According to PBEsol on r²SCAN+rVV10 geometries, a wurtzite Al0.67Sc0.33N(0001) thin-film capacitor with its top and bottom Mo(110) electrodes shorted together (8 cation planes thick, ordered alloy with zigzag chains of the rarer cation, bcc Mo strained to fit the film, single domain, with Y in place of all the outermost cations at its top interface) (remark: not checked against measurements; an interface reacted; carriers spilled into the film in r2SCAN+rVV10, so barriers and fields reflect a pinned band edge, not the interface; such voltages were far off in lab checks, mostly with the wrong sign) has a built-in potential at zero displacement field (top minus bottom electron barrier) of -0.54 V.
At the LDA on r²SCAN+rVV10 geometries level, a wurtzite Al0.67Sc0.33N(0001) thin-film capacitor with its top and bottom Pt(111) electrodes shorted together (8 cation planes thick, ordered alloy with zigzag chains of the rarer cation, fcc Pt strained to fit the film, abrupt single-domain model, with Ga in place of all the outermost cations at its top interface) (remark: not checked against measurements; such voltages were far off in lab checks, mostly with the wrong sign) shows a built-in potential at zero displacement field (top minus bottom electron barrier) of -0.04 V.
According to LDA on r²SCAN+rVV10 geometries, a shorted capacitor of polar (Pca21) Hf0.5Zr0.5O2 (001) between Ti-ended TiN(111) electrodes (8 cation planes thick, ordered alloy, rock-salt TiN strained to fit the film, abrupt single-domain model, polarization counted from cubic fluorite, with 1 O removed for each outermost cation at its top interface) (remark: not checked against measurements; a band edge is near the Fermi level in r2SCAN+rVV10, so carriers may spill into the film; electrons in the film probably pin an interface's barrier; such voltages were far off in lab checks, mostly with the wrong sign) has a built-in potential at zero displacement field (top minus bottom electron barrier) of 0.03 V.
At the PBEsol on r²SCAN+rVV10 geometries level, an MFM capacitor at V = 0 (film: Pca21 HfO2 (001), both electrodes: Mo (110)) (8 cation planes thick, bcc Mo strained to fit the film, abrupt single-domain model, polarization counted from cubic fluorite, with 1/2 O removed and 1/2 N added for each outermost cation at its top interface) (remark: not checked against measurements; such voltages were far off in lab checks, mostly with the wrong sign) shows a built-in potential at zero displacement field (top minus bottom electron barrier) of -0.24 V.